Calculated properties

Compound, Case, Functional, Remark, Result
amorphous phase of In-Ga-Zn-O with 5:1:6 cation stoichiometry, "O atom (bonded to 2 In, 1 Ga and 1 Zn at 1.84 to 2.27 Å), quenched structure 3, no defects", HSE06 on r2SCAN geometries, such values missed their lab check; a learned potential made the glass, ¹⁷O quadrupole coupling constant (C_Q) 2.67 MHz
Ru(0001)-(2×2) with 0.25 ML of O in hcp sites, "Cl atom (in C3H7ClSi; bonded to Si, and to Ru of the surface) of reacted Si(nPr)Cl3 (split into C3H7ClSi (on O and Ru) and 2 × Cl (on Ru)), adsorbed at a surface density of 0.99 × 10¹⁴ per cm²", r2SCAN+rVV10, other products may be lower, Cl-Si bond distance 2.25 Å; adsorbate–surface Cl–Ru bond length 2.55 Å; vertical offset Δz from the highest non-H atom of the pre-adsorption surface 1.3 Å
bare GaN(10-10), "etch step Cl2(g) → Cl (on 1 Ga and 1 N) + Cl (on 1 Ga) (Cl2 breaking its Cl-Cl bond), 0.99 nm² cell", HSE06-D3(BJ)//r2SCAN+rVV10, not checked against measurements, "adsorption energy E_ads prior to reaction, with negative values for exothermic adsorption -0.76 eV; E(product) − E(separated reactants) -2.52 eV"
"free-standing HfO2 slab (parent phase: non-polar orthorhombic Pbcn, orientation: (110), cation layers: 2)", "bare slab, Miller indices for a 4.9 × 5.7 × 5.2 Å cell", one-shot HSE06 on r2SCAN+rVV10 orbitals and geometries, not checked against measurements; the k-mesh can miss a band edge, ionization energy averaged over both surfaces 7.81 eV; average electron affinity (EA) of the top and bottom surfaces 1.67 eV; theoretical electronic band gap (counting any surface states) 6.1 eV
"(Gd, Nb) co-doped monoclinic HfO2 (P21/c) with 3.12% Gd and 3.12% Nb on the cation sites", "0 GPa, Hf30GdNbO64 quasirandom supercell, single configuration", HSE06 on r2SCAN+rVV10 geometries, not checked against measurements, energy referenced to the polar Pca21 structure -63.4 meV per formula unit
amorphous SiO2 with 4.1 Si-CH3 per nm², "recoil ejection of Si(CH3)2 from the surface, whole Si(CH3)2 group kicked along the outward surface normal, 2 Si–O bonds to the surface, group's Si atom 2.64 Å below the topmost atom, 1.45 nm² cell, 0 K", r2SCAN molecular dynamics, not checked against measurements; a learned potential made the glass, outward E_kin of SiO(CH3)2 after escape (estimate for 15.83 eV recoil) 0.32 eV
SiO2 over Si3N4 (model #2), N atom (bonded to 1 N at 1.70 Å and 2 Si at 1.72 to 1.74 Å; 0.0 Å from the defect's centre; 1.1 Å into the amorphous Si3N4 from the interface) at an N dangling bond (backed by two Si) (charge +1; 1.1 Å into the amorphous Si3N4 from the interface) in a stack, HSE06 hybrid DFT, one small model of the interface, net charge on N from ground-state IAO population analysis -0.70 e
wurtzite cadmium(II) sulfide, Ag dopant on a Cd site, r2SCAN+rVV10, -, "nearest-neighbour distance d_NN of Ag (neighbour: S), charge 0 2.46 Å; off-centre displacement of the Ag atom at charge 0 0.02 Å"
"silicon-doped HfO2, antipolar orthorhombic phase (Pbca), dopant concentration 6.25% of cation sites", "in-plane cell vectors of the polar phase's (001) plane scaled by +1% biaxial strain, own orientation of lowest energy, one special quasi-random Hf30Si2O64 cell", r2SCAN+rVV10, -, effective coordination of Si atoms 4.3; mean bond length of silicon atoms 1.726 Å; effective coordination of Hf atoms 6.7; mean bond length of hafnium atoms 2.138 Å; effective coordination of O atoms 3.1; mean bond length of oxygen atoms 2.087 Å
protolytic elimination of HCl from ZrCl4 + CH3OH to form Zr(CH3O)Cl3 in the gas phase, -, transition-state theory with Eckart tunneling on ωB97M-V//ωB97X-D3(BJ), this method missed its lab check on rates, log10(k_∞/cm³ molecule⁻¹ s⁻¹) at 100 °C -14.0; log10(k_∞/cm³ molecule⁻¹ s⁻¹) at 200 °C -14.0; log10(k_∞/cm³ molecule⁻¹ s⁻¹) at 300 °C -13.9; log10(k_∞/cm³ molecule⁻¹ s⁻¹) at 400 °C -13.8
F-43m SiGe containing 8.7×10²⁰ cm⁻³ of Ga_Ge defects (3.7% of Ge sites), "chemically ordered alloy, periodic neutral impurities, r2SCAN lattice of the undoped host, spin-orbit coupling neglected", r2SCAN meta-GGA, not checked against measurements, doping-induced valence band edge shift (aligned at the host cores) 0.130 eV; VBM spectral weight 95 %; gallium character of the valence band edge 5.0 %; doping-induced conduction band edge shift (aligned at the host cores) 0.065 eV; spectral weight retained by the conduction band edge 99 %; Ga contribution to the conduction band minimum 1.3 %
"Cl at the Ir/β-Si3N4 coincidence phase boundary, (111) plane of Ir against (0001) plane of β-Si3N4", "ground-state interstitial site, one solute per 1.60 nm² of interface, 25:3 surface-cell match, rotation angle 30°, Si3N4 under 3.2% and 3.2% in-plane strain", r2SCAN meta-GGA, "not checked against measurements; an idealized interface, with no sites tried inside the Si3N4", "solute segregation energy, referenced to a substitutional site in bulk Ir (negative values favour segregation) -4.24 eV"
atomic F adlayer on Al-terminated Al3Ti(110), A = 1.4 nm², rev-vdW-DF2, not checked against measurements; lies above a mixture of thinner and denser layers in rev-vdW-DF2, "adsorbate formation energy averaged over the layer, 2.1 nm⁻², with the chemical potential set by F2(g) -4.28 eV; adsorbate formation energy averaged over the layer, 4.3 nm⁻², with the chemical potential set by F2(g) -4.29 eV"
gas-phase ligand exchange Ir(acac)(CO)2 + AlCl3 → IrCl(CO)2 + Al(acac)Cl2, acac: acetylacetonate, transition-state theory with Eckart tunneling on ωB97M-V//ωB97X-D3(BJ), "not checked against measurements; in ωB97M-V at 300 °C it's limited by collisions, so only an upper bound; overstated, as the saddle lies below the reactants", log10(k_∞/cm³ molecule⁻¹ s⁻¹) at 100 °C -9.6; log10(k_∞/cm³ molecule⁻¹ s⁻¹) at 200 °C -9.6; log10(k_∞/cm³ molecule⁻¹ s⁻¹) at 300 °C -9.6; log10(k_∞/cm³ molecule⁻¹ s⁻¹) at 400 °C -9.6
abstraction SiHCl3(g) + H(g) → SiHCl2(g) + HCl(g), -, transition-state theory with Eckart tunneling on ωB97M-V//ωB97X-D3(BJ), -, high-pressure-limit log₁₀(reaction efficiency per collision) at 100 °C -13.1; high-pressure-limit log₁₀(reaction efficiency per collision) at 200 °C -10.8; high-pressure-limit log₁₀(reaction efficiency per collision) at 300 °C -9.2; high-pressure-limit log₁₀(reaction efficiency per collision) at 400 °C -8.2
bare GaAs(110), "C atom (in C2H6N; bonded to 3 H and N; one of 2 alike) of the adsorbed product of the step Hf(NMe2)4 → Hf(NMe2)3* + NMe2*, coverage 0.74 per nm²", r2SCAN on r2SCAN+rVV10 geometries, the product may have lower forms, ground-state Bader charge of C 0.39 e; Bader charge of C with the core hole (hole charge included) -0.74 e; adsorbate's uptake of Bader electrons in response to core ionisation (overstates the charge transfer) 0.18
the gas-phase dissociative electron attachment e⁻ + SO2H2 → S(O)H2 + O⁻, -, ωB97M-V//ωB97X-D3(BJ), not checked against measurements, thermochemical threshold E_th(0 K) 2.82 eV
gas-phase reaction Si(OiPr)4 → Si(OH)(OiPr)3 + propene, -, CCSD(T)//PBE0-D3(BJ), not checked against measurements, reaction enthalpy ΔH_r at T = 298 K 62.0 kJ mol⁻¹
Si3N4 on polar Al0.25Ga0.75N surfaces, Si atom (bonded to 4 N at 1.72 to 1.83 Å; 1.8 Å into the amorphous Si3N4 from the interface at the metal face (0001) of Al0.25Ga0.75N) in a stack, HSE06 hybrid DFT, one small model of the interface, net charge on Si from ground-state IAO population analysis 1.47 e
a-GaZnO (Ga:Zn = 5:1), "O vacancy (charge +1; the missing O was bonded to 3 Ga and 1 Zn; nearest metals Ga at 1.6 Å, Ga at 1.9 Å, Zn at 2.6 Å, Ga at 2.8 Å and Ga at 3.6 Å)", HSE06 on r2SCAN geometries, not checked against measurements; a learned potential made the glass; this form is never the stable one in HSE06, "standard deviation σ of the entire In, Ga and H hyperfine pattern in ESR 49.4 mT; RMS field spread σ_B of the whole In, Ga and H EPR hyperfine pattern about its center of gravity (largest single-nucleus contribution excluded) 26.9 mT; PR_spin (fraction of cell, ≈170 atoms) 0.039"
Zr2Al2O7 glass, "reaction Al-O + NH3 → Al-NH2 + H-O of one molecule with one Al-O bond, for one 1.83 Å Al–O bond chosen for a low-energy transition state, attacked Al bonded to 5 O, leaving O bonded to 2 Al and 1 Zr at 111° and 127° to that bond", rev-vdW-DF2 on r2SCAN+rVV10 geometries, not checked against measurements; a learned potential made the glass; the search is unsure in glasses with a metal, pre-reaction complex (PRC) formation energy from the free gas molecule and the empty glass host -0.12 eV
low-density amorphous InGaZnO4 (5.24 g/cm³), "O atom (bonded to 1 In and 2 Zn; 3.18 Å from the defect) at an O vacancy holding two H (charge 0; as two H on metals; the missing O was bonded to 2 In and 2 Zn; nearest metals Zn at 2.1 Å, In at 2.2 Å, Zn at 2.6 Å, In at 3.2 Å and Ga at 3.4 Å)", r2SCAN meta-GGA, not checked against measurements; a learned potential made the glass; includes a lasting rearrangement of the glass; with the core hole its sign may differ, "initial-state ΔBE(O 1s) vs. the O mean in the defect-free film -0.64 eV; O 1s binding energy shift in the initial-state approximation, relative to the same atom without the defect 0.11 eV"
TiN(001)/a-Al2O3/TiN(001) stack with 5.2 extra O atoms per nm², mean line of the regular Ti atoms inside the electrode in a stack, r2SCAN ΔSCF, "one small model of the interface; the stack has a lower, rebuilt form", "Ti 2p3/2 binding energy relative to the Fermi level, calibrated to one measured line 455.04 eV"
gas-phase reaction Pt(dmp)2 → Pt(dmp) + dmp, dmp: 3-dimethylaminopropyl, ωB97M(2)//PBE0-D3(BJ), not checked against measurements, bond dissociation enthalpy at 298 K 448.1 kJ mol⁻¹